Computed values

Formula; Space group; System; Method; Diffusion barrier of sodium vacancies along the easiest route, computed with a machine-learning force field (MLFF) [eV]
tetragonal NaGaS2; No. 140; ion: Na, by: vacancy, directions: 1; a learned potential (on structures that it relaxed and DFT didn't); 0.01